Calculated properties

We ran r2SCAN on PdPt8Cu2 (C2/m, monoclinic) and found that its ε″ (interband, 0.5 eV) is 221, its ε″ (interband, 0.75 eV) is 127, its ε″ (interband, 1 eV) is 81, its ε″ (interband, 1.25 eV) is 53, its ε″ (interband, 1.5 eV) is 38 and its ε″ (interband, 2 eV) is 23.
When Hf3Ni2Pd2As4 (Pm, monoclinic) is calculated with r2SCAN, the density of states at the Fermi level with spin-orbit coupling is 0.08 per eV per atom.